crystal; space group; functional; B_0 [GPa]
AlCuCa; P-62m; DFT-PBEsol; 62
CuNi2PdSc4; R-3m; DFT-HSE06; 108
Al3In2As4Sb; R3m; PET-OMAD-S (machine-learned potential); 57
Al3PtLa2; R-3m; MACE-MPA-0 (machine-learned potential); 75
GaBPSb; I2_12_12_1; MACE-MPA-0 (machine-learned potential); 76
Ag2LaAl; R-3m; DFT-r2SCAN; 66
TaRuPtCu; Pmmm; DFT-PBEsol; 265
In2ZnIr; P6_3/mmc; PET-OMAD-S (machine-learned potential); 124